Simulation summary

YRh₂B₂C in I4/mmm, No. 139
functional: r²SCAN
magnetic moment per atom: 0.0 μ_B/atom

antiperovskite Ni₃CdC
functional: GGA-PBEsol
magnetic moment per atom: 0.0 μ_B/atom

Zr4AuN2 in I4/mmm
functional: r²SCAN
magnetic moment per atom: 0.0 μ_B/atom

SrAgAs in P6₃/mmc, No. 194
functional: GGA-PBE
magnetic moment per atom: 0.0 μ_B/atom

Cs₂GeI₄ in I4/mmm, No. 139
functional: optB86b-vdW
magnetic moment per atom: 0.0 μ_B/atom

Cd2Zr3Se8 in R-3m
functional: r2SCAN+rVV10
magnetic moment per atom: 0.0 μ_B/atom

Dy₂CoGa₈ in P4/mmm, No. 123
functional: r²SCAN
remark: 4f moments left out
magnetic moment per atom: 0.0 μ_B/atom

GaZrSe in P4/nmm, No. 129
functional: r2SCAN+rVV10
magnetic moment per atom: 0.0 μ_B/atom